Calculated properties

an extra Ir atom in borophosphosilicate glass with three B and two P to 14 Si (charge 0, mean over cells' lowest sites) was studied in DD-PBE0 on r2SCAN geometries (remark: not checked against measurements; the glass is a bond-switching model), where its E_sol vs. isolated Ir atom equals -1.98 eV.

An In atom (bonded to 6 O; 3.92 Å from the defect) at an O vacancy holding one H (charge +1; as H on metal; the missing O was bonded to 3 In; nearest metals In at 1.9 Å, In at 2.0 Å, In at 2.1 Å, Zn at 3.5 Å and In at 3.5 Å) in amorphous oxide of In and Zn in the atomic ratio 5:1 was studied in HSE06 on r2SCAN geometries (remark: such values missed their lab check, which had only other elements; a learned potential made the glass), where its ¹¹⁵In NMR quadrupolar coupling parameter C_Q equals -226 MHz.

Within DFT-PBEsol, scandium at the coincidence-lattice interface of copper (111) with the aluminum-terminated (0001) face of α-phase Al2O3 (interfacial solute density of one atom per 0.72 nm², 13:4 surface cells in coincidence at 13.9°, Al2O3 side strained by -4.2% and -4.2%) (remark: not checked against measurements; an idealized interface, with no sites tried inside the Al2O3; the cell's two interfaces act on each other across the thin layer) is found to have an E_seg,min (from a bulk Cu substitutional site, negative if bound) of -2.74 eV.

the reaction Ru(cymene)(chd)* + O* → Ru(cyclo[CH2CHCHCHCHCH])(cymene)* + OH* on Ru(0001) precovered with 5.0 O per nm² (1.59 nm² cell, chd: 1,3-cyclohexadiene, cymene: p-cymene) was studied in r2SCAN+rVV10//rev-vdW-DF2 (remark: the same calculation in rev-vdW-DF2 missed its lab check on clean surfaces' barriers), where its activation barrier with respect to the separately adsorbed reactants equals 1.35 eV.

Within DFT-PBEsol, Sn substituting for Zr at an ⟨a⟩-type edge dislocation on the prismatic plane in Zr (P63/mmc, no. 194) (dislocation with 1/3⟨11-20⟩ Burgers vector on the (1-100) slip plane, line sense along [0001], supercell length 10.2 Å per defect along the line) is found to have a nearest-neighbor distance of Sn in the bulk of 3.13 angstrom and a net charge on the tin atom from Löwdin population analysis, in the bulk of -0.40 e.

The B-Be pair (B_Si–Be_Si) in 4H-CSi (4H polytype, charge -1, C1 symmetry, local vibrational mode: the 2nd highest of 3, mostly of atoms other than the defect's B and Be, in a phonon gap) was studied in PBEsol at r2SCAN's lattice (remark: its lab check passed, but had no case like this), where its harmonic vibrational wavenumber equals 704 cm⁻¹.

The reaction Si-H* + MnCp2 → Si-Mn(C5H5)* + CpH (ligand exchange on a hydrogen-ended surface) on H-passivated Si(100)-(2×1), each dimer atom bonded to one H (1.18 nm² simulation cell) was studied in HSE06-D3(BJ)//r2SCAN+rVV10 (remark: not checked against measurements; a higher saddle may lie on the way; a spin crossing wasn't calculated; its electronic state is in doubt; the path was followed in a higher electronic state; the saddle covers only a later part of the step), where its Ea from the adsorbed state equals 1.50 eV, its ETS relative to separated reactants equals 1.12 eV and its effective energy barrier including the desorption step (largest climb from any state to any later state) equals 1.50 eV.

Within scalar-relativistic LDA, an isolated pair of neutral Os and Ir atoms (lowest electronic state found, classical scattering by the repulsive part of the potential, by centre-of-mass energy) (remark: not checked against measurements) is found to have an elastic momentum-transfer cross section Qm at 100 eV of 5.12 Å², an elastic momentum-transfer cross section Qm at 300 eV of 3.59 Å², an elastic momentum-transfer cross section Qm at 1000 eV of 2.20 Å² and an elastic momentum-transfer cross section Qm at 3000 eV of 1.30 Å².

The Al-Li pair (Al_Si–Li_i) in alpha-quartz O2Si (P3221, no. 154) (charge -1, spin 1/2, about C1 symmetry, nucleus: Li with 4 O at 1.83 to 1.96 Å, 1 Al at 2.56 Å and 1 Si at 2.62 Å, part of the defect, 3.45 Å from the atom with the most spin) was studied in PBEsol on HSE06 geometries (remark: this charge is never the stable one), where its ⁷Li isotropic hyperfine coupling constant equals 12.2 MHz, its dipolar HFCC A_dip of ⁷Li (A∥ = A_iso + 2A_dip) equals 1.52 MHz, its ⁷Li quadrupolar coupling constant CQ equals 0.07 MHz and its spin density integrated over the atom's Voronoi cell equals 0.016 electrons.

Within r2SCAN ΔSCF on r2SCAN+rVV10 geometries, a C atom (bonded to 3 H and C; one of 9 alike) of intact adsorbed Ta(NtBu)(NEt2)3 on clean (0001) surface of β-Si3N4 (areal coverage of 0.67 per square nanometer) (remark: not checked against measurements; the surface is metastable, as it has a lower form) is found to have a core-level C 1s binding-energy shift (relative to C bonded to 3 H and C in gaseous Ta(NtBu)(NEt2)3, a mean over 9 such atoms) of 0.76 eV, an initial-state part of the C 1s shift (relative to C bonded to 3 H and C in gaseous Ta(NtBu)(NEt2)3, a mean over 9 such atoms) of 1.71 eV and a final-state (screening) part of the C 1s shift (relative to C bonded to 3 H and C in gaseous Ta(NtBu)(NEt2)3, a mean over 9 such atoms) of -0.95 eV.

Within LAK on r2SCAN geometries, an O atom (bonded to 1 In and 2 Ga; 3.07 Å from the defect) at an O vacancy (charge 0; the missing O was bonded to 3 Ga; nearest metals Ga at 1.7 Å, Ga at 2.2 Å, Ga at 2.2 Å, Ga at 3.4 Å and Ga at 3.5 Å) in amorphous In-Ga oxide (In:Ga = 1:5) (remark: such values missed their lab check; a learned potential made the glass; includes a lasting rearrangement of the glass) is found to have a ¹⁷O quadrupolar coupling constant C_Q of 4.15 MHz.

Within DFT (r2SCAN), an O atom (bonded to 1 Ga and 2 Zn; 3.22 Å from the defect) at an O vacancy holding one H (charge -1; as H on metal; the missing O was bonded to 1 Ga and 3 Zn; nearest metals Zn at 1.7 Å, Zn at 1.9 Å, Ga at 2.2 Å, Zn at 2.6 Å and Ga at 3.2 Å) in amorphous oxide of Ga and Zn in the atomic ratio 1:1 (remark: such values missed their lab check; a learned potential made the glass; metals trap two of the electrons) is found to have a ¹⁷O quadrupolar coupling constant C_Q of 5.23 MHz and an EFG asymmetry parameter η of 0.66.

An ordered monolayer of the amine C18H39N (R-NH2 → RNH2*, R = octadecyl) on adsorbate-free rutile-type TiO2(110) (molecules packed at 3.49 per nm², 2 to a cell) was studied in rev-vdW-DF2 (remark: sensitive to the slab's thickness), where its number of gauche dihedrals in the tail chains equals 0 per cell, its number of adsorbate–surface bonds averaged over the molecules equals 1 per molecule and its mean bonding distance between nitrogen in the molecule and titanium in the surface equals 2.31 angstrom.

The Li-vacancy pair (Li_Al–V_N) in wurtzite AlN (charge +1, atom: N with 3 Al at 1.81 to 1.84 Å and 1 Li at 1.92 Å, 1.9 Å from the defect) was studied in HSE06 ΔSCF on r2SCAN geometries (remark: such values missed their lab check), where its N 1s core-electron binding energy shift (ΔCEBE) relative to the pristine lattice equals -0.87 eV.

Within rev-vdW-DF2, atomic Zn on Zn-precovered Rh(111) (15.9 Zn/nm²) (periodic surface cell of 1.01 square nanometres) is found to have a net QTAIM charge on the adsorbate of 0.04 e, a Δφ on adsorption of -0.25 eV and a harmonic ν_max of the adsorbate of 92 cm⁻¹.

Within r2SCAN-D4/SMD//B3LYP-D4, Ti-O bond breaking by OH⁻(aq) in TiO2 modeled as a Ti(OH)3-OTi(OH)3 cluster (1 further explicit water, etchant at 1 mol/L, hydrolysis) (remark: this method missed its lab check; the metal has fewer neighbors than in many solids, so may react far more easily than its film; the metal may hold too few waters; with so few waters the barrier may be far off; ωB97M-V's barriers on metals are below measured ones; forms with a further bridge, which can be much lower, were left out) is found to have an effective activation Gibbs energy at 25 °C (maximum rise above the lowest preceding minimum, reactants included) of 28.7 kJ mol⁻¹ and a common logarithm of the transition-state theory (TST) rate per bond per second in 1 molar etchant at 25 °C of 7.8.